Calculated properties

Nb$_4$Ru$_5$Al [P4/mmm] was studied in r²SCAN, where its Ru–Al nearest-neighbor distance equals 2.65 Å and its Nb–Ru nearest-neighbor distance equals 2.68 Å.

CsOsH$_2$Br$_8$ [P$\bar{1}$] was studied in r²SCAN+rVV10, where its H–Br nearest-neighbor distance equals 1.48 Å, its Os–Br nearest-neighbor distance equals 2.44 Å and its Cs–Br nearest-neighbor distance equals 3.75 Å.

Ti5NbAl6 [Immm] was studied in r²SCAN, where its first-neighbor distance r(Al–Al) equals 2.80 Å, its Ti–Nb nearest-neighbor distance equals 2.81 Å and its first-neighbor distance r(Ti–Ti) equals 2.81 Å.

Within r²SCAN, Hf$_3$Ru$_4$P$_4$ [Immm] is found to have a Ru–P nearest-neighbor distance of 2.27 Å and a Hf–P nearest-neighbor distance of 2.77 Å.